| formula | symmetry | functional | result |
|---|---|---|---|
| Ni2Pt3 | R-3m | r2SCAN | incompressibility 231 GPa |
| In₄LaCa | F4̄3m, No. 216 | r2SCAN | La 5d orbital occupancy per atom 2.3; mean energy of the filled lanthanum 5d states measured from the Fermi level -1.78 eV; La 4f orbital occupancy per atom 0.1; mean energy of the filled lanthanum 4f states measured from the Fermi level -1.17 eV; In 5s orbital occupancy per atom 1.1; mean energy of the filled indium 5s states measured from the Fermi level -5.54 eV |
| AcAgCs₂Cl₆ | Fm3̄m, No. 225 | HSE06 | theoretical Eg (direct) 5.41 eV; theoretical electronic band gap Eg with SOC included 4.71 eV; theoretical smallest same-k valence-to-conduction gap with SOC 5.37 eV |
| Rb₂P₃ | Fddd, No. 70 | r2SCAN+rVV10 shifted to the HSE06 gap | RI (long-wavelength limit) 2.43; ε∞ 5.91; real refractive index (589 nm) 3.63; birefringence Δn at long wavelengths 0.642; refractive-index anisotropy at 589 nm 2.238; threshold energy for direct absorption of 1 per micrometer 1.98 eV |